First-principles data

[DFT-HSE06] Mn4ZnN3 (space group P63/mmc, No. 194), Al at the Zn position, 16.7% Al-doped: net spin moment of the cell = 76.85 μB, largest spin moment on one atom = 3.320 μB
[DFT-PBEsol] MgAg2SnSe4 (space group I-42m, No. 121), Mn at the Ag position, substituted fraction x = 1/10 (remark: doubtful: the moment doesn't fit the electron count, so bands are partly filled on this k-mesh): net spin moment of the cell = 4.346 μB, largest spin moment on one atom = 4.053 μB